- Heusler Cu2ZrAl (space group Fm-3m): r2SCAN solar absorption efficiency of a flat surface 49 %, quasi-static Q_LSPR (−ε1/ε2) at 250 nm 0.00, R at 250 nm 45 %, visible light transmission (VLT) at 10 nm film thickness 34 %, reflectance contrast between polarisations at 250 nm 0 points, plasma frequency anisotropy ωp,mid/ωp,max along the principal axes 1
- YBi2O4I (space group P4/mmm): r2SCAN+D4 density 7.92 g/cm³, energy above the convex hull of competing phases -63 meV per atom
- Nb3TeBr7 (space group P3m1): r2SCAN+rVV10 density 5.34 g/cm³, energy above the convex hull of competing phases 6 meV per atom, atomisation energy per atom 4.09 eV per atom
- Th2BeAlSi2 (thorium beryllium aluminum silicide) (space group Imm2): r2SCAN electrical resistivity due to phonon scattering at 300 K in the direction of highest conductivity, calculated with r²SCAN 17.09 μΩ·cm, resistivity anisotropy ρ_max/ρ_min (r2SCAN) 1.59, Ziman resistivity ρe-ph at T = 77 K (r²SCAN) 2.61 μΩ·cm, temperature coefficient of the phonon-limited resistivity at 300 K 0.39 % per K, r2SCAN Drude scattering time τ at 300 K 16.0 fs, Drude plasma frequency calculated with r2SCAN 3.91 eV
- AlGeO3 (space group P-31m): an independent-particle absorption spectrum (r2SCAN+rVV10, shifted to G0W0's gap) calculated offset of the absorption edge above Eg 0.02 eV
- Zr5Ti9S28 (space group P2/m): r2SCAN+rVV10 energy above the convex hull of competing phases 14 meV per atom, atomisation energy per atom 5.42 eV per atom
- KBeBr2Cl (space group C2/m): r2SCAN+rVV10 net magnetization 0.00 μ_B/atom
- AcCuSnSe3 (actinium copper tin selenide) (space group Cmcm): r2SCAN+rVV10 low-frequency dielectric constant 33.2
- NaCoF3 (sodium cobalt fluoride) (space group Cmcm): r2SCAN+U calculated energy gap 3.83 eV
- strontium hafnium sulfide (space group Cmcm): r2SCAN+rVV10 cell volume per atom 22.4 Å³ per atom
- CaPbCu2Te3 (calcium lead copper telluride) (space group Pnma): r2SCAN+rVV10 ΔEf -0.61 eV per atom
- CuMnP2S6 (space group C2): r2SCAN+rVV10 mh* along the heaviest direction 4.49 mₑ, energy separation between the highest and second-highest valence bands at the VBM k-point 0.41 eV, minimum CB to CB+1 separation ΔE_min around the CBM 1.57 eV, minimum VB1–VB2 splitting over states near the VBM 0.05 eV, abs(Ec↑ − Ec↓) 0.00 eV, depth of the highest opposite-spin valence state below the valence band maximum 0.00 eV
- zinc(II) fluoride (space group I4_1/amd), temperature: 300: Boltzmann equation in PET-MAD (on a structure that the potential relaxed and DFT didn't) cutoff MFP giving half of the total lattice thermal conductivity at 300 K by the BTE with a machine-learned force field 10.1 nm
- distrontium nitride (space group R-3m): PBEsol bulk resistivity at room temperature 9.3 μΩ·cm
- bismuth(III) chloride (space group P6_3/m): optB86b-vdW net magnetization 0.00 μ_B/atom
- CaMg3Te4 (calcium magnesium telluride) (space group R-3m): r2SCAN+rVV10, averaged at 300 K average effective mass of holes 0.52 mₑ